methylated silica glass (SiCOH) with three Si atoms for every two methyl groups (simulation cell Si₂₇C₁₈O₄₅H₅₄), reaction Si-O + CH3OH → Si-OCH3 + H-O of one molecule with one Si-O bond, one site chosen for a low-lying TS, d(Si–O) = 1.63 Å, ∠Si–O–Si = 134°, 4 O on the attacked Si, 2 Si on the leaving O by rev-vdW-DF2 on r²SCAN+rVV10 geometries (remark: not checked against measurements; the glass is a bond-switching model) -> reactant complex energy with respect to the isolated molecule and the empty glass -0.48 eV
diamond (carbon), C-H pair (Cᵢ–Hᵢ), charge 0, spin 1/2, about Cs symmetry, nucleus: H with 1 C at 1.01 Å, part of the defect, 1.8 Å from the atom with the most spin by DD-PBE0 on HSE06 geometries -> isotropic component of the ¹H hyperfine tensor 3.83 MHz, T(¹H) (A∥ = A_iso + 2T) 6.02 MHz, spin density integrated over the atom's Voronoi cell 0.002 electrons
zirconium cobalt silicide (ZrCo₂Si₂) (I4/mmm) by r²SCAN+SOC (remark: not checked against measurements) -> ρλ along the a axis at constant λ 16.9 ×10⁻¹⁶ Ω m², c-axis ρ₀λ figure of merit in the constant-mean-free-path approximation 8.73 ×10⁻¹⁶ Ω m², orientation-averaged ρ₀λ figure of merit in the constant-mean-free-path approximation 12.9 ×10⁻¹⁶ Ω m²
gas-phase reaction BH3 + HF → BH2F + H2 by transition-state theory on PBE0-D3(BJ) (remark: not checked against measurements; the barrier from the reactants' complex may be much higher) -> common logarithm of the pseudo-unimolecular rate constant in s⁻¹ at 200 °C with the co-reactant at 100 Pa 1.1, common logarithm of the pseudo-unimolecular rate constant in s⁻¹ at 300 °C with the co-reactant at 100 Pa 1.5, common logarithm of the pseudo-unimolecular rate constant in s⁻¹ at 400 °C with the co-reactant at 100 Pa 1.8
K interstitial in a-Al₂SiO₅, charge state q = +1, arithmetic mean over cells by DD-PBE0 on r²SCAN geometries (remark: not checked against measurements; a learned potential made the glass; a lower path may be missing) -> barrier for 10 Å migration out of its deepest site 2.62 eV
CuZr2S4 (Fd-3m), r2SCAN structure by r²SCAN + Boltzmann transport with a constant mean free path (remark: this method missed its lab check) -> Hall carrier concentration nH at 295 K (from the magnitude of the mean RH) 0.763 ×10²² cm⁻³, Hall mobility μH at 295 K per nanometer of mean free path 3.71 cm²/(V s)
SrRuO₃/t-BaTiO₃ (P4mm)/SrRuO₃ (001) junction with RuO₂-terminated electrodes at zero bias (short circuit), 17 cation planes thick, ending in BaO, cubic perovskite SrRuO3 strained to fit the film, abrupt single-domain model, with Ca in place of all the outermost cations at its top interface, polarized toward the top interface, at the interface that the polarization points toward by r²SCAN+rVV10 (remark: not checked against measurements) -> 2D density of Ca(film)···Ru(electrode) close contacts 25.4 per nm², closest Ca(film)···Ru(electrode) contact 3.37 Å, mean contact distance d(Ca_film–Ru_electrode) 3.37 Å, 2D density of Ca(film)···Sr(electrode) close contacts 6.4 per nm², closest Ca(film)···Sr(electrode) contact 3.83 Å, mean contact distance d(Ca_film–Sr_electrode) 3.83 Å
monoclinic gallium(III) oxide, oxygen divacancy (VO–VO), at O sites with 3 Ga neighbors (average 1.91 Å) and 3 Ga neighbors (average 1.87 Å), spin moment 0 μB in the +2 charge state and 1 μB in the +1 charge state by r²SCAN (remark: one charge is never the lowest (negative U); from an extrapolated curve; such barriers missed their lab check, and real ones can be far lower) -> classical barrier for electron capture at charge state +2 (configuration-coordinate diagram) 0.09 eV, Marcus barrier for electron capture in charge state +2 0.09 eV
a-InGaZnO₄ (cooling rate 3 K/ps), Ga atom (bonded to 5 O; 3.42 Å from the defect) at an O vacancy (charge 0; the missing O was bonded to 1 In, 1 Ga and 2 Zn; nearest metals Zn at 1.7 Å, Ga at 1.8 Å, Zn at 2.3 Å, In at 2.4 Å and Zn at 2.9 Å) by r²SCAN (remark: such values missed their lab check; a learned potential made the glass) -> C_Q(⁷¹Ga) -5.4 MHz, quadrupole asymmetry parameter η 0.37
wurtzite-structure AlN with 12.5% cation-site occupancy by silicon and 4.17% charge-compensating metal-site vacancies, fully relaxed, single Al₄₀Si₆N₄₈ SQS by r²SCAN+rVV10 -> longitudinal wave velocity along the c axis at constant electric displacement 10.94 km s⁻¹
zinc-blende Ge₀.₅Si₀.₅ (F4̄3m), C atom occupying a Si lattice site (CSi), ordered structure, neutral charge state by GGA-PBEsol -> isotropic on-site force constant of C 12.1 eV/Å²
wet-etch step in which aqueous H₂O₂ breaks the V-O bond of the V₂O₅ cluster model VO(OH)₂-OVO(OH)₂ while keeping its own O-O bond, 3 added explicit waters, c(etchant) = 1 mol/L, via initial addition of the new group to the metal by B3LYP-D4/C-PCM (remark: this method missed its lab check; the metal has fewer neighbors than in many solids, so may react far more easily than its film; the metal may hold too few waters; ωB97M-V's barriers on metals are below measured ones; forms with a further bridge, which can be much lower, were left out) -> free energy difference at 25 °C between the two points that fix the ωB97M-V barrier (upper minus lower) 31.2 kJ/mol